[r2SCAN meta-GGA] FePZr (space group P4/nmm): average volume per atom = 15 Å^3/atom